* Pd3Nb2Te8 (space group Pbam): optB88-vdW theoretical smallest direct gap 0.308 eV
* S (space group P3121), biaxial ε∥ = +1.6%, (11-20) plane: HSE06@PBE theoretical smallest direct gap 2.885 eV
* CdSc4Te7 (space group P-3m1): r²SCAN theoretical smallest direct gap 1.405 eV
* Pb2STe (space group R-3m): LAK theoretical smallest direct gap 1.095 eV
* ScInAlN3 (space group Imm2): GW (G₀W₀@PBE) theoretical smallest direct gap 3.108 eV
* RbYS2 (space group R-3m), biaxial ε∥ = +2%, (11-20) plane: GW (G₀W₀@PBE) theoretical smallest direct gap 4.348 eV
* rhombohedral In2O3, shear strain of +3% between the [1-100] and [0001] directions: GGA-PBEsol theoretical smallest direct gap 1.158 eV; vs observed: unstrained In2O3 (Ia-3): band gap 2.6 eV
* LaLuAl2O6 (space group I-42m): HSE06@PBE theoretical smallest direct gap 5.619 eV